Simulation summary

## Ge2Cd2SeTe3 (P3m1), on the lattice of Ge2Zn2SeTe3
rev-vdW-DF2 results
density of states within about 0.2 eV of the Fermi level: 0.298 states/eV per atom